Simulation summary

RbGeF3 (R3m) by DFT-r2SCAN -> average volume per atom 20 Å³/atom